Simulation summary

PBEsol run on polar Pca2₁ phase of HfO₂ with 6.25 cat.% Al and compensating vacancies on 1.56% of O sites, Hf₃₀Al₂O₆₃ SQS (one configuration), (111) film strained biaxially by -2%, collective polarization reversal with role reversal of polar and spacer layers (remark: not checked against measurements; the polar phase is strongly distorted) finished: energy difference between the reversed and initial states at fixed dopant positions = 13.0 meV per formula unit, P_sp (half the switching charge along c) = 38.3 μC/cm²
LDA run on polar orthorhombic (Pca21) Hf0.5Zr0.5O2 with Ce on 12.5% of the cation sites, stress-free, one quasi-random Hf14Zr14Ce4O64 cell, uniform polarization reversal with the polar and spacer layers swapping roles (remark: not checked against measurements) finished: energy difference between the reversed and initial states at fixed dopant positions = 5.1 meV per formula unit, P_sp (half the switching charge along c) = 49.9 μC/cm²
r²SCAN+rVV10 run on polar Pca2₁ phase of HfO₂ with 3.12 cat.% Ca and compensating vacancies on 1.56% of O sites, Hf₃₁CaO₆₃ SQS (one configuration), (001) film strained biaxially by +3%, collective polarization reversal with role reversal of polar and spacer layers (remark: not checked against measurements) finished: energy difference between the reversed and initial states at fixed dopant positions = 6.2 meV per formula unit, P_sp (half the switching charge along c) = 37.8 μC/cm²